{"formula": "W monomer on monolayer MoS₂", "xc": "r2SCAN+rVV10", "shortest distance to an S atom at the transition state of the lowest-barrier hop [Å]": 2.43, "hTS of the easiest hop (zero at the clean surface's outermost atom) [Å]": 1.84, "q_Bader(TS), lowest-barrier hop [e]": 0.59, "unsigned Hirshfeld spin moment of the adatom in the transition state for the easiest hop [Bohr magnetons]": 4.43}